Computed values

formula; space group; system; functional; electron work function [eV]
Zn2IrSc3; Cmmm, no. 65; (110) facet, Sc termination above Zn, Sc and Ir; r²SCAN; 3.36
SnSrP; P4/nmm, no. 129; (001) facet, SrP termination above Sn; r2SCAN+rVV10; 3.10
AgCaO2; Cmme, no. 67; (201) facet, O termination above Ca2Ag2O2; r²SCAN; 4.09
CdYbNa2Sb2; Pmc21, no. 26; (001) facet, half a plane of Na termination above Yb; r2SCAN+rVV10; 2.61
Ni5Pt3; Cmmm; (001) surface, ending in Ni3Pt over Ni2Pt2; r²SCAN; 5.13
Sn3Ba5; I4/mcm, no. 140; (112) facet, half a plane of Ba termination above Ba; r²SCAN; 1.91
NbMn2; P63/mmc; (10-10) surface, ending in Mn over 2 Nb; r²SCAN; 4.02
NbSnSe2; P63/mmc, no. 194; (0001) facet, Sn termination above Se; r²SCAN; 3.38